| formula | space group | case | method | remark | result |
|---|---|---|---|---|---|
| BaCrF6 | R-3m | AFM stacking of FM (10-10) layers | GGA-PBEsol | - | maximum spin magnetic moment on a single atom 1.890 μB; ΔE vs. ferromagnetic start 23.04 meV per Cr atom |
| BaPdF5 | Immm | +1% biaxial strain parallel to (001), zero out-of-plane strain | r2SCAN meta-GGA | - | density of states within about 0.2 eV of the Fermi energy 0.090 states/eV per atom; energy relative to the unstrained structure 1.240 meV per atom; mean in-plane stress (negative in compression) 1.590 GPa |
| HfGa2F8 | C2/m | - | r2SCAN meta-GGA | doubtful | effective mass of electrons 1.07 m_0 |
| Ne | Fm-3m | at 4 GPa | r²SCAN+rVV10 | doubtful | hole eff. mass (directional harmonic avg.) 3.272 m_0 |